Computed values

ordered In0.5Ga0.5As0.25Sb0.75 (R-3m) by HSE12s → calculated band gap 0.00 eV
Y2PtZn (P4/mmm), on the lattice of Y2NiZn by r2SCAN-L → density of states within about 0.2 eV of the Fermi energy 0.584 states/eV per atom, avg. Fermi velocity vF 4.508 10⁵ m/s